compound; case; method; remark; local moment on the Pd atom (charge -1, in its PAW sphere) [μB]; local moment on the Pd atom (charge -2, in its PAW sphere) [μB]
h-BN; Pd_B; r2SCAN+rVV10; the spin is unsure; 0.85; 0.46